Calculated properties

Crystal & Space group & Case & Method & Density of states N(E) averaged over approximately EF ± 0.4 eV [states/eV per atom] \\
\hline
cubic HfPdCuIn & F-43m, cubic & nickel incorporated on the palladium sublattice (Ni_Pd), site fraction 1/8 & PBEsol & 0.397 \\
hexagonal VMoIr6 & P-6m2, hexagonal & copper incorporated on the iridium sublattice (Cu_Ir) (site 2 of 2), 5.56% Cu-doped & r²SCAN+SOC & 0.566 \\
cubic Sc3SiC & Pm-3m, cubic & aluminum incorporated on the silicon sublattice (Al_Si), site fraction 1/7 & GAM & 0.399 \\
trigonal AgCu3Al6 & P3m1, trigonal & palladium incorporated on the copper sublattice (Pd_Cu) (site 1 of 3), site fraction 1/12 & MS-B86bl & 0.262 \\